Experiment gives ZnSe (F-43m) a band gap of 2.7 eV (p-type). With PBE+D3(BJ), we obtain for a neutral Zn-on-Se antisite in zinc-blende ZnSe (F-43m) (32-atom cell) (remark: doubtful: a missing or small moment may come from starting with too little spin, or none) a computed maximum gap around the Fermi energy of 1.754 eV and a computed gap between the highest occupied and lowest unoccupied levels of 0.000 eV.
With HSE06, we obtain for trigonal CdZnS₂ (cadmium zinc sulfide) (P3m1) a computed maximum gap around the Fermi energy of 2.487 eV and a computed gap between the highest occupied and lowest unoccupied levels of 2.487 eV.